Calculated properties

Compound & Space group & System & Method & Result \\
\hline
C15 ZrMo$_{2}$ & Fd-3m, No. 227 & Hf$_{Zr}$ defect, x_Hf = 25% & r²SCAN & a 7.586 Å; mean distance between the dopant and its 16 nearest neighbours 3.176 Å; ΔV$_{atom}$/V$_{atom}$ -0.460 % \\
Ta$_{2}$W$_{3}$C$_{2}$N$_{3}$ & P3m1, No. 156 & - & GGA-PBEsol & a 2.908 Å; c-axis lattice parameter 14.22 Å \\
ordered Ge$_{0.5}$Si$_{0.5}$O$_{2}$ & C222$_{1}$, No. 20 & Bi$_{Ge}$ defect, site fraction 1/4 & GGA-PBEsol & a 7.081 Å; b-axis length 7.247 Å; c-axis lattice parameter 7.356 Å; mean distance between the dopant and its 4 nearest neighbours 2.107 Å; ΔV$_{atom}$/V$_{atom}$ 7.516 % \\
Na$_{5}$ReO$_{6}$ & C2/m, No. 12 & Mg$_{Na}$ defect (site 1 of 3), x_Mg = 6.67% & GGA-PBE & a 5.651 Å; b-axis length 9.702 Å; c-axis lattice parameter 5.694 Å; mean distance between the dopant and its 6 nearest neighbours 2.170 Å; ΔV$_{atom}$/V$_{atom}$ -2.283 % \\